Computed values

tetragonal BaSrHf₂O₆ [P4/mmm, #123], +2% uniaxial strain along [110], other dimensions held by r²SCAN -> avg. NN distance rNN 2.239 Å, shortest Hf–neighbor distance in the first coordination shell 2.040 Å, first-shell Hf bond distance (max.) 2.094 Å
cubic K₂AgGaF₆ [Fm-3m, #225] by GGA-PBEsol (remark: doubtful) -> avg. NN distance rNN 2.187 Å, avg. NN distance at the Ga site (6 neighbors) 1.923 Å
Li9Ge4 [P63/mmc], +2.4% uniaxial strain along [0001], other dimensions held by GGA-PBE -> avg. NN distance rNN 2.640 Å, shortest Ge–neighbor distance in the first coordination shell 2.443 Å, first-shell Ge bond distance (max.) 3.223 Å
tetragonal MnCoPt [I4mm, #107], on the lattice of MnCoNi by GGA-PBEsol -> avg. NN distance rNN 2.330 Å, avg. NN distance at the Pt site (10 neighbors) 2.461 Å